Relaxed structures from a DFT study of these cases:
- a bilayer of α-In2Se3-type In2S3 (fourfold side up) on α-In2Se3-type In2S3 (fourfold side down) in AbBcA BaCcB stacking; under a vertical pressure of 4 GPa, sites lettered from the bottom, anions in capitals
- a bilayer of α-In2Se3-type In2S3 (fourfold side up) on α-In2Se3-type In2S3 (fourfold side down) midway between AbBcA BaCcB and AbBcA CbAaC stacking; under a vertical pressure of 4 GPa, sites lettered from the bottom, anions in capitals
- a bilayer of α-In2Se3-type In2S3 (fourfold side up) on α-In2Se3-type In2S3 (fourfold side down) in AbBcA AcBbA stacking; under a vertical pressure of 4 GPa, sites lettered from the bottom, anions in capitals
- a bilayer of α-In2Se3-type In2S3 (fourfold side up) on α-In2Se3-type In2S3 (fourfold side down) sliding from AbBcA BaCcB to AbBcA CbAaC stacking; under a vertical pressure of 4 GPa, sites lettered from the bottom, anions in capitals

They can include metastable forms, forms that only their symmetry keeps from distorting, and reference structures, such as a clean host or a free molecule. Many lattices were held, and may come from another functional.

A free-standing sheet (4 In and 6 S atoms), relaxed in r2SCAN+rVV10 under a vertical pressure of 4 GPa:
10
Lattice="3.3495 -1.9338 0 3.3495 1.9338 0 0 0 30" pbc="T T F"
S 0 0 7.128
In 2.233 0 8.232
S 2.233 0 10.593
In 4.466 0 12.18
S 0 0 13.357
S 0 0 16.643
In 4.466 0 17.82
S 2.233 0 19.407
In 2.233 0 21.768
S 0 0 22.872

A free-standing sheet (4 In and 6 S atoms), relaxed in r2SCAN+rVV10 with the layers' lateral shift held under a vertical pressure of 4 GPa:
10
Lattice="3.3495 -1.9338 0 3.3495 1.9338 0 0 0 30" pbc="T T F"
S 0.117 0 7.571
In 2.359 0 8.675
S 2.176 0 11.03
In 4.374 0 12.618
S 6.605 0 13.79
S 2.077 0 16.351
In 6.572 0 17.51
S 3.977 0 19.263
In 2.056 0 21.022
S 6.531 0 22.169

A free-standing sheet (4 In and 6 S atoms), relaxed in r2SCAN+rVV10 under a vertical pressure of 4 GPa:
10
Lattice="3.3495 -1.9338 0 3.3495 1.9338 0 0 0 30" pbc="T T F"
S 0 0 7.498
In 2.233 0 8.601
S 2.233 0 10.962
In 4.466 0 12.548
S 0 0 13.72
S 2.233 0 16.278
In 0 0 17.453
S 4.466 0 19.038
In 4.466 0 21.4
S 2.233 0 22.503

A free-standing sheet (4 In and 6 S atoms), relaxed in r2SCAN+rVV10 with the layers' lateral shift held under a vertical pressure of 4 GPa:
10
Lattice="3.3495 -1.9338 0 3.3495 1.9338 0 0 0 30" pbc="T T F"
S 5.393 0 7.896
In 0.921 0 9.043
S 2.868 0 10.795
In 5.467 0 12.548
S 0.982 0 13.707
S 3.701 0 16.293
In 1.498 0 17.453
S 5.658 0 19.19
In 3.776 0 20.964
S 1.556 0 22.11

A free-standing sheet (4 In and 6 S atoms), relaxed in r2SCAN+rVV10 with the layers' lateral shift held under a vertical pressure of 4 GPa:
10
Lattice="3.3495 -1.9338 0 3.3495 1.9338 0 0 0 30" pbc="T T F"
S 6.591 0 7.44
In 2.117 0 8.544
S 2.288 0 10.9
In 4.549 0 12.487
S 0.086 0 13.662
S 3.436 0 16.338
In 1.199 0 17.513
S 5.637 0 19.1
In 5.466 0 21.456
S 3.242 0 22.56

A free-standing sheet (4 In and 6 S atoms), relaxed in rev-vdW-DF2 under a vertical pressure of 4 GPa:
10
Lattice="3.3693 -1.9453 0 3.3693 1.9453 0 0 0 31" pbc="T T F"
S 0 0 7.612
In 2.246 0 8.729
S 2.246 0 11.11
In 4.492 0 12.688
S 0 0 13.884
S 0 0 17.116
In 4.492 0 18.312
S 2.246 0 19.89
In 2.246 0 22.271
S 0 0 23.388

A free-standing sheet (4 In and 6 S atoms), relaxed in rev-vdW-DF2 with the layers' lateral shift held under a vertical pressure of 4 GPa:
10
Lattice="3.3693 -1.9453 0 3.3693 1.9453 0 0 0 31" pbc="T T F"
S 0.123 0 8.079
In 2.379 0 9.196
S 2.186 0 11.57
In 4.396 0 13.149
S 6.639 0 14.339
S 2.092 0 16.802
In 6.613 0 17.982
S 3.996 0 19.735
In 2.067 0 21.494
S 6.571 0 22.654

A free-standing sheet (4 In and 6 S atoms), relaxed in rev-vdW-DF2 under a vertical pressure of 4 GPa:
10
Lattice="3.3693 -1.9453 0 3.3693 1.9453 0 0 0 31" pbc="T T F"
S 0 0 8.002
In 2.246 0 9.12
S 2.246 0 11.5
In 4.492 0 13.077
S 0 0 14.267
S 2.246 0 16.729
In 0 0 17.925
S 4.492 0 19.5
In 4.492 0 21.881
S 2.246 0 22.999

A free-standing sheet (4 In and 6 S atoms), relaxed in rev-vdW-DF2 with the layers' lateral shift held under a vertical pressure of 4 GPa:
10
Lattice="3.3693 -1.9453 0 3.3693 1.9453 0 0 0 31" pbc="T T F"
S 5.427 0 8.417
In 0.927 0 9.578
S 2.885 0 11.33
In 5.497 0 13.08
S 0.987 0 14.259
S 3.725 0 16.738
In 1.509 0 17.921
S 5.691 0 19.656
In 3.797 0 21.431
S 1.564 0 22.59

A free-standing sheet (4 In and 6 S atoms), relaxed in rev-vdW-DF2 with the layers' lateral shift held under a vertical pressure of 4 GPa:
10
Lattice="3.3693 -1.9453 0 3.3693 1.9453 0 0 0 31" pbc="T T F"
S 5.46 0 8.383
In 0.957 0 9.543
S 2.881 0 11.308
In 5.469 0 13.05
S 0.956 0 14.233
S 4.325 0 16.767
In 2.1 0 17.95
S 6.251 0 19.692
In 4.327 0 21.457
S 2.091 0 22.617

A free-standing sheet (4 In and 6 S atoms), relaxed in optB86b-vdW under a vertical pressure of 4 GPa:
10
Lattice="3.3621 -1.9411 0 3.3621 1.9411 0 0 0 31" pbc="T T F"
S 0 0 7.607
In 2.241 0 8.729
S 2.241 0 11.108
In 4.483 0 12.687
S 0 0 13.885
S 0 0 17.115
In 4.483 0 18.313
S 2.241 0 19.892
In 2.241 0 22.271
S 0 0 23.393

A free-standing sheet (4 In and 6 S atoms), relaxed in optB86b-vdW with the layers' lateral shift held under a vertical pressure of 4 GPa:
10
Lattice="3.3621 -1.9411 0 3.3621 1.9411 0 0 0 31" pbc="T T F"
S 0.128 0 8.072
In 2.38 0 9.195
S 2.177 0 11.566
In 4.382 0 13.145
S 6.622 0 14.338
S 2.087 0 16.806
In 6.597 0 17.988
S 3.999 0 19.739
In 2.059 0 21.493
S 6.553 0 22.658

A free-standing sheet (4 In and 6 S atoms), relaxed in optB86b-vdW under a vertical pressure of 4 GPa:
10
Lattice="3.3621 -1.9411 0 3.3621 1.9411 0 0 0 31" pbc="T T F"
S 0 0 7.994
In 2.241 0 9.116
S 2.241 0 11.495
In 4.483 0 13.072
S 0 0 14.264
S 2.241 0 16.731
In 0 0 17.929
S 4.483 0 19.506
In 4.483 0 21.885
S 2.241 0 23.007

A free-standing sheet (4 In and 6 S atoms), relaxed in optB86b-vdW with the layers' lateral shift held under a vertical pressure of 4 GPa:
10
Lattice="3.3621 -1.9411 0 3.3621 1.9411 0 0 0 31" pbc="T T F"
S 5.411 0 8.415
In 0.921 0 9.58
S 2.888 0 11.328
In 5.484 0 13.076
S 0.986 0 14.257
S 3.717 0 16.741
In 1.504 0 17.926
S 5.69 0 19.659
In 3.784 0 21.428
S 1.555 0 22.592

A free-standing sheet (4 In and 6 S atoms), relaxed in optB86b-vdW with the layers' lateral shift held under a vertical pressure of 4 GPa:
10
Lattice="3.3621 -1.9411 0 3.3621 1.9411 0 0 0 31" pbc="T T F"
S 5.444 0 8.382
In 0.951 0 9.546
S 2.886 0 11.305
In 5.456 0 13.046
S 0.954 0 14.231
S 4.316 0 16.769
In 2.094 0 17.954
S 6.248 0 19.695
In 4.313 0 21.454
S 2.081 0 22.618

A free-standing sheet (4 In and 6 S atoms), relaxed in LDA under a vertical pressure of 4 GPa:
10
Lattice="3.3121 -1.9122 0 3.3121 1.9122 0 0 0 30" pbc="T T F"
S 0 0 7.22
In 2.208 0 8.327
S 2.208 0 10.678
In 4.416 0 12.227
S 0 0 13.413
S 0 0 16.587
In 4.416 0 17.773
S 2.208 0 19.322
In 2.208 0 21.673
S 0 0 22.78

A free-standing sheet (4 In and 6 S atoms), relaxed in LDA with the layers' lateral shift held under a vertical pressure of 4 GPa:
10
Lattice="3.3121 -1.9122 0 3.3121 1.9122 0 0 0 30" pbc="T T F"
S 0.109 0 7.694
In 2.324 0 8.801
S 2.156 0 11.147
In 4.331 0 12.696
S 6.536 0 13.881
S 2.064 0 16.265
In 6.505 0 17.437
S 3.946 0 19.162
In 2.018 0 20.884
S 6.444 0 22.033

A free-standing sheet (4 In and 6 S atoms), relaxed in LDA under a vertical pressure of 4 GPa:
10
Lattice="3.3121 -1.9122 0 3.3121 1.9122 0 0 0 30" pbc="T T F"
S 0 0 7.615
In 2.208 0 8.723
S 2.208 0 11.074
In 4.416 0 12.621
S 0 0 13.805
S 2.208 0 16.191
In 0 0 17.381
S 4.416 0 18.927
In 4.416 0 21.278
S 2.208 0 22.386

A free-standing sheet (4 In and 6 S atoms), relaxed in LDA with the layers' lateral shift held under a vertical pressure of 4 GPa:
10
Lattice="3.3121 -1.9122 0 3.3121 1.9122 0 0 0 30" pbc="T T F"
S 5.324 0 8.043
In 0.901 0 9.193
S 2.854 0 10.911
In 5.403 0 12.629
S 0.974 0 13.802
S 3.671 0 16.197
In 1.487 0 17.373
S 5.616 0 19.078
In 3.715 0 20.814
S 1.519 0 21.962

A free-standing sheet (4 In and 6 S atoms), relaxed in LDA with the layers' lateral shift held under a vertical pressure of 4 GPa:
10
Lattice="3.3121 -1.9122 0 3.3121 1.9122 0 0 0 30" pbc="T T F"
S 6.446 0 7.568
In 2.017 0 8.677
S 2.304 0 11.012
In 4.551 0 12.562
S 0.138 0 13.75
S 3.45 0 16.25
In 1.239 0 17.438
S 5.616 0 18.988
In 5.329 0 21.323
S 3.134 0 22.432

A free-standing sheet (4 In and 6 S atoms), relaxed in r2SCAN+rVV10 with the layers' lateral shift held under a vertical pressure of 4 GPa:
10
Lattice="3.3495 -1.9338 0 3.3495 1.9338 0 0 0 30" pbc="T T F"
S 4.026 0.866 7.721
In 2.922 -1.096 8.876
S 4.99 -0.873 10.598
In 4.065 0.572 12.433
S 2.977 -1.404 13.585
S 2.977 -0.047 16.415
In 0.716 -0.089 17.567
S 4.99 -0.578 19.402
In 2.922 -0.354 21.124
S 0.676 -0.383 22.279
